Simulation summary

Formula; Space group; Case; Theory; Remark; Result
Ag2In3; C2/m; -; DFT-HSE06; doubtful: it includes the strain energy of another functional's geometry; ΔHf -0.01 eV/atom
TaV5C4; -; (100) film, about 12 Å thick (on the ordered crystal's own axes), with Nb for the outermost V; HISS+SOC; -; density of states N(E) averaged over approximately EF ± 0.2 eV 0.308 states/eV per atom
HfNbIn; I4mm; (110) surface, 17.5 Å film; DFT-r2SCAN; -; "avg. NN distance rNN 2.911 Å; separation of the film's two opposite outermost atomic planes 15.80 Å; shortest interatomic distance 2.820 Å"
LuFe4B; P6/mmm; O_B, on 1 of 6 sublattice sites; DFT-r2SCAN; doubtful; energy of substitution -0.72 eV
(111)-oriented CrRh3 surface; Pm-3m; film thickness 6.5 Å; DFT-r2SCAN; -; "density of states N(E) averaged over approximately EF ± 0.2 eV 1.206 states/eV per atom; near-EF spin polarization 20.29 %; maximum site-projected spin moment 3.342 μB"
Sr2CaAg2Al7; C2/m; neutral V_Sr, calculated in a cell of 36 atoms; r²SCAN+D4; -; density of states N(E) averaged over approximately EF ± 0.4 eV 0.396 states/eV per atom
ordered In0.75Ga0.25As; Pm; neutral As_i, calculated in a cell of 32 atoms; vdW-DF2; -; "total spin magnetic moment of the cell 0.926 μB; maximum site-projected spin moment 0.192 μB"
Co2Pd; P-62m; (10-10) surface, 11.7 Å film; DFT-PBEsol; -; E_surf 2.30 J m-2
MgMnPd6; I4mm; -; PET-OMat-S (machine-learned potential); -; "polycrystalline shear modulus in the Voigt-Reuss-Hill approximation 43.44 GPa; VRH-averaged elastic modulus E 117.3 GPa; elastic modulus C11 159.3 GPa; elastic modulus C12 112.4 GPa; elastic modulus C13 118.6 GPa; elastic modulus C33 156.9 GPa"
(110)-oriented CoPt2Pd surface; P4/mmm; film thickness 7.6 Å; DFT-r2SCAN; -; electron work function 5.12 eV
ZrPd3; I4/mmm; (100) surface, 7.9 Å film; PBEsol+DMFT; -; theoretical bandgap 0.00 eV
ZrIr2Co; C2/m; -; BEEF-vdW; -; volume per atom 15.0 Å^3/atom